Simulation summary

When tetrakis(dimethylamido)hafnium adsorbed on a full inhibitor layer of 1-hexene (bound by BuCHCH2 → C6H11* + ½ H2; 3.4 per nm²), less one molecule per cell, on bare W(110) surface (slab cell with a surface area of 1.48 nm²) is calculated with transition-state theory on optB88-vdW//r²SCAN+rVV10 (remark: not checked against measurements; with estimated vibrations), the Arrhenius activation energy for molecular desorption (250 °C) is 1.04 eV, the log10 of the first-order rate constant for molecular desorption in s⁻¹ at 150 °C is 6.7, the log10 of the first-order rate constant for molecular desorption in s⁻¹ at 250 °C is 9.1 and the log10 of the first-order rate constant for molecular desorption in s⁻¹ at 350 °C is 10.7.
When H2O adsorbed on a full inhibitor layer of octylphosphonic acid (bound by OctPO3H2 + OH* → PC8H18O3* + H2O; 4.1 per nm²) on amorphous SiO2 with 4.1 OH/nm² (slab cell with a surface area of 1.45 nm²) is calculated with HSE06-D3(BJ)//r²SCAN+rVV10 (remark: r2SCAN+rVV10 missed its lab check on layers' densities and losses; one patch of a glass that a learned potential made; the reference surface relaxed to a lower form; the slab has a lower form), the E_ads of the molecule (negative = bound) is -0.85 eV.
We ran transition-state theory on optB88-vdW//r²SCAN+rVV10 on the reaction [C12H28NSi]* + HfCl4 → Cl* + [C12H28NSi]HfCl3* at a full inhibitor layer of (dimethylamino)dimethyl(octyl)silane (bound by SiMe2(nOct)(NMe2) → SiC12H28N* + ½ H2; 1.9 per nm²), less one molecule per cell, on bare Ru(0001) surface (supercell area 1.57 nm², p_gas = 10 Pa) (remark: not checked against measurements; from a constrained structure, not a true saddle; the reference layer relaxed to a lower form; with estimated vibrations) and found that its log10 of the first-order rate constant for reaction of the adsorbed species, in s⁻¹, at 250 °C is 2.0.
We ran HSE06-D3(BJ)//r²SCAN+rVV10 on HfCl4 adsorbed on a full inhibitor layer of imidazole (bound by imidazole + OH* → C3H3N2* + H2O; 3.3 per nm²) on amorphous HfO2 with 6.7 OH per nm² (1.19 nm² cell) (remark: not checked against measurements; one patch of a glass that a learned potential made) and found that its E_ads of the molecule (negative = bound) is -2.38 eV.
We ran transition-state theory on rev-vdW-DF2//r²SCAN+rVV10 on the reaction Hf(NMe2)4 → C8H23HfN4* + H* (by C-H scission; Hf(NMe2)4 = tetrakis(dimethylamido)hafnium) at a full inhibitor layer of aniline (bound by aniline → C6H6N* + H*; 4.5 per nm²) on bare C54-TiSi2(001) (1.57 nm² cell, gas at 10 Pa) (remark: not checked against measurements; a higher saddle may lie on the way; assumes that the H is carried off; the inhibitors move aside, over an unknown barrier; the slab has a lower form; with estimated vibrations) and found that its log10 of the net turnover frequency in s⁻¹ at 150 °C, neglecting competing reactions is -34.2, its log10 of the net turnover frequency in s⁻¹ at 250 °C, neglecting competing reactions is -29.0 and its log10 of the net turnover frequency in s⁻¹ at 350 °C, neglecting competing reactions is -25.5.
When MoCl5 adsorbed on a full inhibitor layer of butanethiol (bound by BuSH + OH* → C4H9S* + H2O; 3.1 per nm²), less one molecule per cell, on amorphous Ta2O5 with 4.7 OH per nm² (1.27 nm² cell, gas at 10 Pa) is calculated with transition-state theory on optB88-vdW//r²SCAN+rVV10 (remark: not checked against measurements; one patch of a glass that a learned potential made; the slab has a lower form; with estimated vibrations), the log10(equilibrium coverage) of the molecularly adsorbed species at 400 °C, as a fraction of sites and with reactions neglected is -2.2.
When the reaction Ru(chd)(CO)3 → Ru(chd)(CO)2* + CO* (Ru(chd)(CO)3 = tricarbonyl(1,3-cyclohexadiene)ruthenium) on amorphous-like RuO2 layer on Ru(0001) with 3.8 surface OH per nm² (modelling Ru's native oxide) (supercell area 1.57 nm², p_gas = 10 Pa) is calculated with transition-state theory on r²SCAN+rVV10 (remark: this method missed its lab check on sticking probabilities; a lower, reacted state exists; one patch of a glass that a learned potential made; the product can fall back, so it assumes a further step that takes 1 s; with estimated vibrations), the log10 of the net turnover frequency in s⁻¹ at 150 °C, neglecting competing reactions is -5.6, the log10 of the net turnover frequency in s⁻¹ at 250 °C, neglecting competing reactions is -7.5, the log10 of the net turnover frequency in s⁻¹ at 350 °C, neglecting competing reactions is -8.9 and the log10 of the net turnover frequency in s⁻¹ at 450 °C, neglecting competing reactions is -9.8.
When the reaction [CH3O]* + Mo(CO)6 → [CH3O]Mo(CO)5* + CO at a full inhibitor layer of trimethoxy(phenyl)silane (bound by SiPh(OMe)3 → SiC8H11O2* + CH3O*; 1.1 per nm²) on pristine TiN(100) (supercell area 1.78 nm², p_gas = 10 Pa) is calculated with transition-state theory on rev-vdW-DF2//r²SCAN+rVV10 (remark: not checked against measurements; an unconfirmed saddle; with estimated vibrations), the log10 of the first-order rate constant for reaction of the adsorbed species, in s⁻¹, at 250 °C is -3.1.
When MoO2Cl2 adsorbed on Si0.5Ge0.5(100)-(2×1):H (1 H per dimer atom) (slab cell with a surface area of 1.22 nm²) is calculated with transition-state theory on optB88-vdW//r²SCAN+rVV10 (remark: not checked against measurements; one random arrangement of the alloy), the log10 of the first-order rate constant for molecular desorption in s⁻¹ at 150 °C is 11.5 and the log10 of the first-order rate constant for molecular desorption in s⁻¹ at 250 °C is 12.5.
We ran r²SCAN+rVV10 on the reaction Co(C5H5)(CO)* + H2 → CoH(CO)* + CpH on amorphous Si3N4 with 4.3 NH2 and 4.3 NH per nm², carrying the product of CoCp(CO)2 → Co(C5H5)(CO)* + CO (slab cell with a surface area of 1.16 nm²) (remark: not checked against measurements; its edge-sharing tetrahedra may be unusually reactive; one patch of a glass that a learned potential made; the precursor's own reaction is doubtful; the reference surface relaxed to a lower form; the slab has a lower form) and found that its final-state energy with products adsorbed, relative to reactants at infinite separation is 1.02 eV, its ΔE, separated reactants → separated products is 1.60 eV, its net reaction energy with reactants and products at infinite separation and the surface annealed is 1.30 eV and its desorption energy of the gaseous by-product is 0.58 eV.
When the reaction [C8H17O3P]H* + MoO2Cl2 → [C8H17O3P]MoO2Cl* + HCl at a full inhibitor layer of octylphosphonic acid (bound by OctPO3H2 → OctPO3H2*; 4.5 per nm²), less one molecule per cell, on amorphous Al2O3 with 7.2 OH per nm² (1.11 nm² cell) is calculated with r²SCAN+rVV10 (remark: not checked against measurements; from a constrained structure, not a true saddle; one patch of a glass that a learned potential made; the products lie above the transition state; the reference layer relaxed to a lower form; the slab has a lower form), the transition-state level, with the zero of energy at the separated reactants is -0.39 eV.
We ran rev-vdW-DF2//r²SCAN+rVV10 on the reaction Si-H* + Hf(OiPr)4 → Si-Hf(OiPr)3* + iPrOH (Hf(OiPr)4 = tetraisopropoxohafnium) on H-terminated Si(100)-(2×1), one H per surface dimer atom (slab cell with a surface area of 2.36 nm²) (remark: r2SCAN+rVV10 missed its lab check on barriers) and found that its activation energy E_a referenced to the adsorbed state is 1.06 eV and its transition-state level, with the zero of energy at the separated reactants is 0.33 eV.